tetragonal AlPt3 (P4/mbm, No. 127), cell and coordinates from the r²SCAN meta-GGA by r²SCAN → resistivity–mean free path product for transport along a, constant-λ approximation 12.7 ×10⁻¹⁶ Ω m², resistivity–mean free path product for transport along c, constant-λ approximation 19.1 ×10⁻¹⁶ Ω m², ratio λ/⟨σ⟩ of mean free path to direction-averaged conductivity (constant λ) 14.3 ×10⁻¹⁶ Ω m²